crystal & symmetry & case & functional & remark & result \\
\hline
amorphous In-Ga-Zn oxide (In:Ga:Zn = 5:1:3) & - & O atom (bonded to 3 In; 3.00 Å from the defect) (the lower in coupling of 2 such) at an O vacancy (charge 0; the missing O was bonded to 3 In and 1 Zn; nearest metals Zn at 1.6 Å, In at 2.0 Å, In at 2.2 Å, In at 2.4 Å and In at 3.6 Å) & LAK on r2SCAN geometries & such values missed their lab check; a learned potential made the glass; it may ionize in a larger cell & ¹⁷O quadrupolar coupling constant C_Q 3.72 MHz \\
ScCu$_{2}$Si$_{2}$ & I4/mmm, no. 139 & cell and coordinates from the r²SCAN meta-GGA & PBEsol + Boltzmann transport with a constant mean free path & the same calculation in r2SCAN missed its lab check & apparent charge-carrier density from the modulus of the mean Hall constant at 295 K 3.81 ×10²² cm⁻³; 295 K Hall mobility per nm of MFP 0.902 cm² V⁻¹ s⁻¹ \\
wurtzite ZnO(0001) hydroxylated with 5.6 bridging OH per nm², after substitution of 5.5 OH per nm² by Cl & - & reaction OH(surface) + HCl(g) → Cl(surface) + H2O(g), A = 1.08 nm² per surface cell & RPBE//r2SCAN+rVV10 & not checked against measurements; the polar slab has an unscreened field & mean reaction energy between zero coverage and this coverage -0.87 eV; mean ΔE$_{rxn}$ from 3.7 nm⁻² up to this coverage -0.62 eV \\
amorphous SiO$_{2}$ with an areal fluorine density of 4.1 atoms/nm² & - & etch step (*O)SiF3 + HCl(g) → *OH + SiClF3(g) (HCl breaking the last Si-O back bond; once the site has reacted with 1 HF), at the Si atom initially coordinated to three F at 1.56, 1.57 and 1.57 Å and one O at 1.61 Å, breaking the 1.61 Å bond, 1.45 nm² supercell & r2SCAN+rVV10 & one patch of a glass that a learned potential made; one site of one small amorphous model; the surface is metastable, as it has a lower form & zero-point vibrational energy (ZPVE) correction to the barrier height from the adsorbed state -0.01 eV; zero-point correction to the barrier measured from the separated reactants 0.02 eV; zero-point energy correction to the adsorption energy prior to reaction 0.03 eV; ZPE contribution to the overall reaction energy (reactants and products both separated) 0.10 eV \\
InGaZnO$_{4}$ with an amorphous structure & - & Ga atom (bonded to 4 O; to 6 O without the defect; 2.38 Å from the defect) at an O vacancy (charge +2; the missing O was bonded to 2 In and 1 Ga; nearest metals Ga at 2.4 Å, In at 2.5 Å, In at 2.5 Å, Ga at 3.0 Å and Zn at 3.1 Å) & r2SCAN & not checked against measurements; a learned potential made the glass; without the cell's charged background, about 0.2 eV higher per unit of positive charge; with the core hole its sign may differ & initial-state ΔBE(Ga 1s) vs. the Ga mean in the defect-free film 0.53 eV; Ga 1s binding energy shift in the initial-state approximation, relative to the same atom without the defect 0.37 eV \\
CH$_{3}$* on Pt(111) & - & - & detailed balance with unit sticking on r2SCAN+rVV10//rev-vdW-DF2 & the same calculation in rev-vdW-DF2 missed its lab check on binding energies & log10 k$_{des}$(200 °C) in s⁻¹ -6.8; log10 k$_{des}$(300 °C) in s⁻¹ -3.0; log10 k$_{des}$(400 °C) in s⁻¹ -0.2 \\
gas-phase reaction BH2OC(CF3)(CHC(CF3)(O)) → BHOC(CF3)(CHC(CF3)(O)) + H & - & - & CCSD(T)//PBE0-D3(BJ) & not checked against measurements & ΔH$_{r}$(T = 298 K) 184.8 kJ mol⁻¹ \\
F atom loss from gas-phase SbOF⁻ to give SbO⁻ & - & - & ωB97M-V//ωB97X-D3(BJ) & not checked against measurements & 0 K dissociation energy 4.81 eV \\
La2Ir3Ge5 & Ibam & r2SCAN structure, axes c < a < b & r2SCAN + SOC & - & ρλ along the a axis at constant λ 46.0 ×10⁻¹⁶ Ω m²; resistivity–mean free path product for transport along b, constant-λ approximation 41.7 ×10⁻¹⁶ Ω m²; ρλ along the c axis at constant λ 38.3 ×10⁻¹⁶ Ω m²; ρλ product (constant mean free path, from the direction-averaged conductivity) 41.8 ×10⁻¹⁶ Ω m² \\
gaseous PMe3 & - & name: trimethylphosphine & B2GP-PLYP-D3(BJ)//ωB97X-D3(BJ) & not checked against measurements & adiabatic ionization energy 7.68 eV \\
gas-phase ion-pair formation e⁻ + NEt → C2H5⁻ + N⁺ + e⁻ & - & parent molecule: ethylnitrene & r2SCAN-D4//ωB97X-D3(BJ) & not checked against measurements & minimum energy thermochemically required for the reaction at 0 K 18.31 eV \\
gas-phase reaction AsH2(NMe2) → AsH3 + MeN=CH2 & - & - & transition-state theory on ωB97M(2)//PBE0-D3(BJ) & not checked against measurements & log10 of the HPL rate constant k∞ in s⁻¹ at 200 °C -24.9; log10 of the HPL rate constant k∞ in s⁻¹ at 300 °C -18.2; log10 of the HPL rate constant k∞ in s⁻¹ at 400 °C -13.5 \\
SiH$_{2}$⁻ + OH channel of dissociative attachment to SiH$_{2}$(OH) in the gas phase & - & - & r2SCAN-D4//ωB97X-D3(BJ) & not checked against measurements & minimum energy thermochemically required for the reaction at 0 K 3.09 eV \\
fully H-covered Si(110) (one terminal H per top Si) & - & O atom (in ClMoO2; bonded to Mo; one of 2 alike) of the adsorbed product of the step Si-H* + MoO2Cl2 → Si-MoO2Cl* + HCl, surface concentration Γ = 0.80 nm⁻² & PBEsol ΔSCF on r2SCAN+rVV10 geometries & not checked against measurements; the product may have lower forms; less sure, as electrons probably drifted into a level that the hole pulls down & O 1s core-electron binding energy shift (ΔCEBE) relative to O bound to Mo in an isolated MoO$_{2}$Cl$_{2}$ molecule -3.01 eV \\
rutile SnO$_{2}$ & P4$_{2}$/mnm, no. 136 & Y substituting for Sn, charge -1, atom: O with 2 Sn at 2.00 to 2.02 Å and 1 Y at 2.21 Å, 2.2 Å from the defect & PBEsol ΔSCF on r2SCAN geometries & such values missed their lab check & binding-energy shift of the O 1s photoemission peak from its position in the defect-free material -0.86 eV \\
Si$_{4}$O$_{5}$N$_{2}$ on (001)-oriented Si & - & Si dangling bond (backed by three Si, a centre of the Pb family) near the interface, depth in Si = 0.9 Å, relative to interface 1 & HSE06 & one site in one model; this method missed its lab check & isotropic hyperfine coupling constant A$_{iso}$ of the 29Si nucleus with the most spin density, charge state 0 -100.7 MHz \\
bare (0001) face of ruthenium & - & bis(ethylcyclopentadienyl)ruthenium adsorbed on a full inhibitor layer of chlorotrimethylsilane (bound by SiMe3Cl → SiC3H8Cl* + ½ H2; 1.9 per nm²), less one molecule per cell,, slab cell with a surface area of 1.57 nm² & rev-vdW-DF2//r2SCAN+rVV10 & not checked against measurements; includes a rearrangement of the surface; the inhibitors move aside, over an unknown barrier; the reference layer relaxed to a lower form & non-dissociative adsorption energy (negative if bound) -1.40 eV \\
amorphous 10:1:1 indium-gallium-zinc oxide & - & O atom (bonded to 4 In at 2.10 to 2.43 Å), melt-quench model no. 3, without defects & r2SCAN & such values missed their lab check; a learned potential made the glass; the sign means little, as η is near 1 & ¹⁷O quadrupolar coupling constant C_Q -2.64 MHz; asymmetry parameter of the nuclear quadrupole interaction 0.95 \\
gaseous PtO & - & name: platinum monoxide & ωB97M-V without VV10//ωB97X-D3(BJ) & not checked against measurements & static isotropic electronic polarizability α$_{iso}$ 6.37 Å3 \\
reaction SiH$_{2}$(AsH$_{3}$)(g) → SiH$_{2}$(g) + AsH$_{3}$(g) & - & - & PBE0-D3(BJ)//ωB97X-D3(BJ) & not checked against measurements & bond cleavage energy at 0 K 0.98 eV \\
amorphous AlN & - & one H2 molecule, at one cell's bottleneck, in a ring of 3 Al and 3 N atoms, centred 1.63 Å from the nearest atom of the undisturbed glass, closest contact H to N 1.67 Å & r2SCAN+rVV10 & a learned potential made the glass; for the intact gas, which may also react with the glass & hop distance over the barrier 3.1 angstrom; max net atomic shift over the hop (glass atoms only) 0.2 angstrom; diffusion barrier of that individual hop from its less stable site, with coarser settings 2.66 eV; single-hop migration barrier from the deeper site (coarser settings) 3.44 eV \\
gaseous Rh(OMe)3 & - & name: trimethoxorhodium & ωB97M-V without VV10//ωB97X-D3(BJ) & - & total dipole moment 3.18 D \\
bixbyite In$_{2}$O$_{3}$ & - & O–Si defect pair ($\mathrm{O_{i}}$–$\mathrm{Si_{In}}$), charge 0, spin 1/2, on the In site with 6 O at a mean 2.19 Å, about C1 symmetry, nucleus: In with 6 O at 2.09 to 2.29 Å, 2.25 Å from the atom with the most spin & r2SCAN on HSE06 geometries & this charge is never the stable one & indium-115 quadrupole coupling constant eQV_zz/h -157 MHz; spin-up minus spin-down electron count in the atom's Voronoi cell -0.006 electrons \\
adsorbed Ir atom on Ir/Si-terminated IrSi(010) (MnP structure) & - & unreconstructed & PBEsol & the same calculation in r2SCAN missed its lab check on pure metals' adatoms; the perfect crystal would probably distort at 0 K; a lower path may exist; this ideal face wouldn't be stable in equilibrium; the crystal distorts easily, so it may depend on the cell & migration energy perpendicular to [100] 2.51 eV \\